First-principles data

crystal, case, method, remark, Cl 2p3/2 core-electron binding energy (CEBE) from the adsorbate-free substrate's vacuum level on a scale anchored to one measured line [eV]
amorphous InGaZnO4 with 6.9 OH groups/nm², "Cl atom (in Cl3Hf; bonded to Hf, and to Ga of the surface) of the adsorbed product of the step O-H* + HfCl4 → O-HfCl3* + HCl, surface concentration Γ = 0.86 nm⁻²", r2SCAN ΔSCF on r2SCAN+rVV10 geometries, "its lab check passed, but had no case like this; one small patch, and a learned potential made the glass; the surface is metastable, as it has a lower form; the product may have lower forms", 203.99